First-principles data

With DFT (PBEsol), we obtain for SnSi7 (space group Cm) (uniaxially strained by +3% along [100]) a strain energy of 7.825 meV atom⁻¹ and a uniaxial stress (tension positive) of 3.893 GPa.
With DFT (PBEsol), we obtain for Cu4InGa3O8 (space group P-3m1) (-2% isotropic strain within the (10-10) plane) a strain energy of 10.91 meV atom⁻¹ and a mean in-plane stress (negative in compression) of -7.489 GPa.
With PET-OMat-S (machine-learned potential), we obtain for Pt4Ni4Pd3Si5 (space group Pm) (applied [010]–[001] shear of +2.25%) a strain energy of 1.430 meV atom⁻¹ and a shear stress of 1.443 GPa.
With GFN1-xTB (tight binding), we obtain for TiO2-B (uniaxially strained by +1.5% along [010]) a strain energy of 1.192 meV atom⁻¹ and a uniaxial stress (tension positive) of 2.407 GPa.
Calculations on In2CTe (space group R3m) (-2% biaxial strain in the (0001) plane) with MACE-MPA-0 (machine-learned potential) yield a strain energy of 5.954 meV atom⁻¹ and a mean in-plane stress (negative in compression) of -1.942 GPa.
With DFT (PBE), we obtain for SrHfBi2Sb4 (space group P4/mmm) (+2% isotropic strain within the (001) plane) (remark: doubtful: it includes the strain energy of another functional's geometry) a strain energy of -3.405 meV atom⁻¹.
Calculations on RuCuAl (space group F-43m) (under biaxial strain of +3% in the (111) plane, other dimensions fixed) with PET-MAD-S 1.6 (machine-learned potential) yield a strain energy of 24.12 meV atom⁻¹ and a mean in-plane stress (negative in compression) of 8.127 GPa.
Calculations on MnP-type PtGe (+1.5% isotropic strain within the (001) plane) with PET-OMat-S (machine-learned potential) yield a strain energy of 4.488 meV atom⁻¹ and a mean in-plane stress (negative in compression) of 2.756 GPa.